Computed values

Si3Ge (P-4m2) with a substitutional Ti concentration of 7.5×10²⁰/cm³ (6.25% of Ge lattice sites), long-range-ordered alloy, regularly spaced neutral dopants, constrained to the pristine r2SCAN cell, no SO coupling by HSE06 on r2SCAN geometries (remark: not checked against measurements) -> shift of the valence band edge on doping (aligned at the host's cores) -0.128 eV, spectral weight kept by the valence band edge 90 %, share of the valence band edge on Ti 11 %, shift of the conduction band edge on doping (aligned at the host's cores) -0.079 eV, spectral weight kept by the conduction band edge 56 %, share of the conduction band edge on Ti 34 %
supported Nb_4 cluster on a graphene sheet, lowest-lying isomer found, unreacted with the support by DFT-PBEsol (remark: the same calculation in r2SCAN+rVV10 missed its lab check) -> binding energy per atom against isolated adatoms (positive if bound) 2.71 eV, energy to detach one atom as an isolated adatom 3.39 eV, energy per atom relative to the bulk metal 3.00 eV, energy to split into adsorbed clusters of 2 and 2 atoms 4.90 eV
Langmuir–Hinshelwood step from Ir(acac)3* and O* to Ir(CH3C(O)CHC(CH2)O)(acac)2* and OH* on Ir(100), acac: acetylacetonate by optB88-vdW//rev-vdW-DF2 (remark: the same calculation in rev-vdW-DF2 missed its lab check; the barrier may be too low, as DFT didn't follow the whole path) -> activation barrier from the separately adsorbed reactants 0.80 eV
otherwise clean AlAs(110), reaction H2(g) + CH3* → H* + CH4(g) (exchange with a surface group; the molecule's H atom bonds to the surface group's C atom, and the rest of the molecule stays on the surface) at a surface Al atom, a neighbouring As bears H, 1.36 nm² cell by RPBE//r2SCAN+rVV10 (remark: not checked against measurements) -> adsorption energy before reaction (negative if bound) 0.07 eV, reaction energy (from the separated reactants to the separated products) -0.08 eV, reaction energy (from the separated reactants to the adsorbed products, before desorption) 0.08 eV, desorption energy of the gaseous product -0.15 eV
AlCTa2 in P6_3/mmc, Re diffusion via vacancies, substituting for Al, as a complex with a vacant Al site by RPBE on r2SCAN geometries (remark: the same calculation in r2SCAN missed its lab check; diffusion in real samples may be far faster) -> activation energy of diffusion with equilibrium vacancies (against bulk Al) 4.01 eV
a-Ti60Si15O25, melt-quench model by r2SCAN on PBEsol geometries (remark: a learned potential made the glass) -> rough share of the projected density of states at the Fermi level (on Ti) 96 %, rough share of the projected density of states at the Fermi level (on Si) 2 %, rough share of the projected density of states at the Fermi level (on O) 3 %
intermediate in the aqueous cleavage of the Si-Ge bond of SiH(GeH3)2-GeH3 (a cluster model of SiGe) by water (helped by NH3), 3 further explicit waters, etchant at 1 mol/L, direct path with no adduct; at this point: with the bond broken and a new group on the center by B3LYP-D4/C-PCM -> Si-Ge distance (bond to the leaving group) 4.324 Å, Si-O distance (new bond) 1.668 Å, angle between the new bond and the bond to the leaving group 42 degrees
B2Ti in P6/mmm, Mn(B) by optB86b-vdW on r2SCAN geometries -> magnetic moment of Mn 1.29 μB
α-cristobalite SiO2(101) with 4.9 single silanols per nm², band of the Si-O stretch of OH bonded to Si (mixed with the bend of OH bonded to Si; motion of the slab's own bonds; 5 modes per cell) at the reacting site before the step O-H* + Hf(NEt2)4 → O-Hf(NEt2)3* + HNEt2, 1.6 nm² cell by DFT-PBEsol -> mean length of the stretching bonds 1.641 Å
the gas-phase protolysis ScCp2Cl + HI → ScCpClI + CpH by ωB97X-D3(BJ) -> activation entropy at 298 K and 1 bar (from separated reactants, singlet path) -163.4 J/(mol K), zero-point contribution to the activation enthalpy (from separated reactants, singlet path) 0.8 kJ/mol
monoclinic (P21/c) HfO2 with Ca on 3.12% of the cation sites and Mo on 3.12% of the cation sites, stress-free, one quasi-random Hf30CaMoO64 cell by r2SCAN+rVV10 -> mean static permittivity (at fixed strain) 18.1, lowest principal static permittivity (at fixed strain) 14.7, middle principal static permittivity (at fixed strain) 19.0, highest principal static permittivity (at fixed strain) 20.7
monoclinic HfO2 in P2_1/c, Mg(Hf)–V(O) complex, 3-fold Hf-coordinated O site, mean distance 2.08 Å, total magnetic moment 0 μB for q = +2 and 1 μB for q = +1 by HISS (remark: one charge is never the lowest (negative U); the carrier changes its orbital on the way; one vibration describes it poorly; the host also self-traps holes; from an extrapolated curve; such barriers missed their lab check, and real ones can be far lower) -> Marcus capture barrier (hole capture at charge +1) 0.33 eV
reactant complex of the gas-phase abstraction Cu(iPr-amd) + O → Cu(CH3CH(CH2)NC(CH3)NCH(CH3)CH3) + OH, triplet; iPr-amd: N,N'-diisopropylacetamidinate by ωB97X-D3(BJ) -> C-H distance (bond that the reaction breaks) 1.10 Å, C-H Mayer bond order (bond that the reaction breaks) 0.96, O-H distance (bond that the reaction forms) 3.51 Å, O-H Mayer bond order (bond that the reaction forms) 0.00
Zr in P6_3/mmc, fully relaxed (0001)[2-1-10] shear deformation by DFT-r2SCAN -> distance between the Zr-Zr neighbours that the load stretches most (at 15.8% shear strain) 3.438 Å, distance between the Zr-Zr neighbours that the load stretches most (at 17.5% shear strain) 3.473 Å, distance between the Zr-Zr neighbours that the load stretches most (at 19.2% shear strain) 3.508 Å, distance between the Zr-Zr neighbours that the load stretches most (at 21% shear strain) 3.544 Å
gaseous NiO2, name: nickel dioxide by ωB97M-V//ωB97X-D3(BJ) (remark: unsure, as CCSD(T) disagrees; a ground state's spin is unsure) -> adiabatic electron affinity 3.17 eV
Si3H8* → SiH3SiH2* + SiH3* on Cl-precovered (8.5 nm⁻²) Co/Si-terminated CoSi(100), lateral cell area: 1.17 nm² by RPBE//rev-vdW-DF2 (remark: the surface itself rearranges; it may split as it lands; no saddle, and the path may rise further; the reactant is unbound in this method, so this means little; the top lies below the separated reactants or products) -> energy of the proposed path's top above the adsorbed reactant 2.81 eV